Computed values

Crystal  Symmetry  System  Theory  Remark  Calculated band gap [eV]  experiment
2H-molybdenum ditelluride  No. 194  +1.5% shear strain between [11-20] and [0001]  LDA (VWN)  -  0.74  unstrained MoTe2 (2H, P63/mmc): band gap 1.0 eV (indirect, bulk)
rhombohedral gallium aluminum arsenide (Ga4Al3As7)  No. 146  -  B3LYP  doubtful: the result may owe much to the strain of another method's geometry  2.26  -
trigonal ordered Ge1.75Si0.25C  No. 156  -  DFT (LDA)  -  0.00  -
trigonal barium tin telluride (BaSn2Te3)  No. 164  P3m1 order with 17% unlike pairs  hybrid DFT (HSE06)  -  0.79  -
Ba2SeH2  I4/mmm  -  hybrid DFT (HSE06)  -  2.98  -
tetragonal intermetallic MnPdNiGa  No. 119  -  TASK  -  0.00  -
monoclinic intermetallic NaGaBi  No. 12  +2.4% shear strain between [100] and [010]  hybrid DFT (HSE06)  -  0.00  -
triclinic C14H12O8S4  No. 2  -  GW (G0W0@r2SCAN)  -  2.91  -
HfTiSi  P4/nmm  -  PBEsol+DMFT  -  0.00  -
triclinic sodium tin bromide  No. 1  Cm order with 14% unlike pairs  hybrid DFT (HSE06)  -  3.55  -
monoclinic ordered Y2HfAs2.5P0.5  No. 8  +1.2% uniaxial strain along [010]  DFT (r2SCAN)  -  0.00  -
cubic cesium sodium antimonide (CsNa2Sb)  No. 225  -  DFT (LDA)  -  0.61  -
orthorhombic TaW3S4Se4  No. 44  -2.4% biaxial strain in the (010) plane  rVV10  -  0.00  -
hexagonal Ti4PbC2Se  No. 187  -  r2SCAN+SOC  -  0.00  -
Y2CS  R-3m  -  r2SCAN-L  doubtful: the gap is so narrow that the bands may be crossed or inverted  0.04  -
monoclinic Pb2HgSnSe2S2  No. 6  -  N12-SX  -  0.00  -